Simulation summary

HSE06 on r2SCAN+rVV10 geometries run on indium-doped Ga0.75Sc0.25N, rocksalt phase, doping level 2.08% of cation sites, stress-free, one quasi-random Ga35Sc12InN48 cell (remark: the same calculation in r2SCAN+rVV10 missed its lab check) finished: energy relative to the wurtzite phase = 534.1 meV per formula unit
r2SCAN run on rock salt AlN with Sc on 16.7% of the cation sites, stress-free, one quasi-random Al40Sc8N48 cell (remark: the same calculation in r2SCAN+rVV10 missed its lab check) finished: energy relative to the wurtzite phase = 217.6 meV per formula unit
HSE06 on r2SCAN+rVV10 geometries run on GaN:Sr,Sn (8.33 and 8.33 cat%, respectively), layered hexagonal structure with the layers fixed flat, stress-free, one quasi-random Ga40Sr4Sn4N48 cell (remark: not checked against measurements) finished: energy relative to the wurtzite phase = 428.7 meV per formula unit
LDA run on Al0.83Sc0.17N, layered hexagonal, buckling suppressed by constraint, Y dopant on 8.33% of cation sites, stress-free, one quasi-random Al36Sc8Y4N48 cell (remark: not checked against measurements) finished: energy relative to the wurtzite phase = 107.6 meV per formula unit
r2SCAN run on layered hexagonal Al0.67Sc0.33N, held flat, with Si substituted on 6.25% of cation sites and 2.08% of cation sites left vacant for charge compensation, stress-free, one quasi-random Al28Sc16Si3N48 cell (remark: not checked against measurements) finished: energy relative to the wurtzite phase = 120.7 meV per formula unit
LDA run on rock salt ZnO with Mg on 8.33% of the cation sites, stress-free, one quasi-random Zn44Mg4O48 cell (remark: the same calculation in r2SCAN+rVV10 missed its lab check) finished: energy relative to the wurtzite phase = 175.9 meV per formula unit
HSE06 on r2SCAN+rVV10 geometries run on layered hexagonal (held flat) GaN with Mg on 8.33% of the cation sites and Zr on 8.33% of the cation sites, stress-free, one quasi-random Ga40Mg4Zr4N48 cell (remark: not checked against measurements) finished: energy relative to the wurtzite phase = 340.5 meV per formula unit
r2SCAN+rVV10 run on rock salt GaN with Zn on 4.17% of the cation sites and Ta on 2.08% of the cation sites, stress-free, one quasi-random Ga45Zn2TaN48 cell (remark: this method missed its lab check) finished: energy relative to the wurtzite phase = 830.4 meV per formula unit
r2SCAN+rVV10 run on (Hf, C)-codoped rock-salt AlN with 4.17% of the cations replaced by Hf and 4.17% of the anions by C, stress-free, one quasi-random Al46Hf2C2N46 cell (remark: this method missed its lab check) finished: energy relative to the wurtzite phase = 301.9 meV per formula unit
r2SCAN+rVV10 run on zinc blende AlN with Dy on 16.7% of the cation sites, stress-free, one quasi-random Al40Dy8N48 cell (remark: not checked against measurements) finished: energy relative to the wurtzite phase = 76.7 meV per formula unit
r2SCAN run on rock salt AlN with In on 16.7% of the cation sites, stress-free, one quasi-random Al40In8N48 cell (remark: the same calculation in r2SCAN+rVV10 missed its lab check) finished: energy relative to the wurtzite phase = 495.8 meV per formula unit
r2SCAN+rVV10 run on layered hexagonal (held flat) Zn0.67Mg0.33O with Be on 16.7% of the cation sites, stress-free, one quasi-random Zn24Mg16Be8O48 cell (remark: not checked against measurements) finished: energy relative to the wurtzite phase = 98.9 meV per formula unit
LDA run on rock salt GaN with O on 12.5% of the anion sites and compensating vacancies on 4.17% of the cation sites, stress-free, Ga46N42O6 cell (remark: the same calculation in r2SCAN+rVV10 missed its lab check) finished: energy relative to the wurtzite phase = 744.1 meV per formula unit
PBEsol run on Al0.75Sc0.25N, layered hexagonal, buckling suppressed by constraint, Y dopant on 8.33% of cation sites, stress-free, one quasi-random Al32Sc12Y4N48 cell (remark: not checked against measurements) finished: energy relative to the wurtzite phase = 84.7 meV per formula unit
r2SCAN run on rock salt ZnO with Mg on 50% of the cation sites, stress-free, one quasi-random Zn24Mg24O48 cell (remark: the same calculation in r2SCAN+rVV10 missed its lab check) finished: energy relative to the wurtzite phase = -6.8 meV per formula unit
r2SCAN run on AlN:Ca,Hf (4.17 and 4.17 cat%, respectively), layered hexagonal structure with the layers fixed flat, stress-free, one quasi-random Al44Ca2Hf2N48 cell (remark: not checked against measurements) finished: energy relative to the wurtzite phase = 207.5 meV per formula unit
r2SCAN run on rs-AlN with 18.8% Ge and 6.25% charge-compensating vacancies on the cation sites, stress-free, one quasi-random Al36Ge9N48 cell (remark: the same calculation in r2SCAN+rVV10 missed its lab check) finished: energy relative to the wurtzite phase = 401.9 meV per formula unit
r2SCAN+rVV10 run on Al0.67Sc0.33N:Mg,O (layered hexagonal, planarity enforced, Mg = 2.08% of cations, O = 2.08% of anions), stress-free, one quasi-random Al31Sc16MgN47O cell (remark: not checked against measurements) finished: energy relative to the wurtzite phase = 70.8 meV per formula unit
r2SCAN run on Ca+Nb co-substituted GaN in the zinc blende structure (cation site fractions: Ca 4.17%, Nb 2.08%), stress-free, one quasi-random Ga45Ca2NbN48 cell (remark: not checked against measurements) finished: energy relative to the wurtzite phase = 31.3 meV per formula unit
PBEsol run on zinc blende AlN with Ca on 4.17% of the cation sites and Ti on 4.17% of the cation sites, stress-free, one quasi-random Al44Ca2Ti2N48 cell (remark: not checked against measurements) finished: energy relative to the wurtzite phase = 63.9 meV per formula unit
LDA run on lutetium-doped zinc blende AlN, 25 at.% on the cation sublattice, stress-free, one quasi-random Al36Lu12N48 cell (remark: not checked against measurements) finished: energy relative to the wurtzite phase = 99.9 meV per formula unit
r2SCAN run on B3 (zinc blende) Al0.67Sc0.33N containing 12.5 at.% substitutional Be (cation-site basis) and 4.17% compensating V_N (N-site basis), stress-free, one quasi-random Al26Sc16Be6N46 cell (remark: not checked against measurements) finished: energy relative to the wurtzite phase = 97.1 meV per formula unit
PBEsol run on indium-doped zinc blende AlN, 25 at.% on the cation sublattice, stress-free, one quasi-random Al36In12N48 cell (remark: not checked against measurements) finished: energy relative to the wurtzite phase = -59.8 meV per formula unit
HSE06 on r2SCAN+rVV10 geometries run on layered hexagonal (held flat) Al0.67Sc0.33N with Mg on 8.33% of the cation sites and Ti on 8.33% of the cation sites, stress-free, one quasi-random Al24Sc16Ti4Mg4N48 cell (remark: not checked against measurements) finished: energy relative to the wurtzite phase = 18.5 meV per formula unit
r2SCAN+rVV10 run on zinc blende AlN with Sc on 8.33% of the cation sites, stress-free, one quasi-random Al44Sc4N48 cell (remark: not checked against measurements) finished: energy relative to the wurtzite phase = 60.4 meV per formula unit
HSE06 on r2SCAN+rVV10 geometries run on zinc blende AlN with Er on 50% of the cation sites, stress-free, one quasi-random Al24Er24N48 cell (remark: not checked against measurements) finished: energy relative to the wurtzite phase = 159.3 meV per formula unit
r2SCAN+rVV10 run on zinc blende AlN with Mg on 16.7% of the cation sites and Si on 16.7% of the cation sites, stress-free, one quasi-random Al32Mg8Si8N48 cell (remark: not checked against measurements) finished: energy relative to the wurtzite phase = 24.9 meV per formula unit
HSE06 on r2SCAN+rVV10 geometries run on (Be, O)-codoped rock-salt AlN with 2.08% of the cations replaced by Be and 2.08% of the anions by O, stress-free, one quasi-random Al47BeN47O cell (remark: the same calculation in r2SCAN+rVV10 missed its lab check) finished: energy relative to the wurtzite phase = 296.3 meV per formula unit
PBEsol run on GaN:Mg,Hf (8.33 and 8.33 cat%, respectively), layered hexagonal structure with the layers fixed flat, stress-free, one quasi-random Ga40Mg4Hf4N48 cell (remark: not checked against measurements) finished: energy relative to the wurtzite phase = 322.3 meV per formula unit
HSE06 on r2SCAN+rVV10 geometries run on layered hexagonal (held flat) AlN with La on 8.33% of the cation sites, with the dopants filling adjacent basal planes in turn, stress-free, Al44La4N48 cell (remark: not checked against measurements) finished: energy relative to the wurtzite phase = 298.9 meV per formula unit
LDA run on layered hexagonal (held flat) ZnO with uncompensated vacancies on 6.25% of the O sites, stress-free, Zn48O45 cell (remark: not checked against measurements) finished: energy relative to the wurtzite phase = 137.2 meV per formula unit
HSE06 on r2SCAN+rVV10 geometries run on erbium-doped GaN, rocksalt phase, doping level 16.7% of cation sites, stress-free, one quasi-random Ga40Er8N48 cell (remark: the same calculation in r2SCAN+rVV10 missed its lab check) finished: energy relative to the wurtzite phase = 692.2 meV per formula unit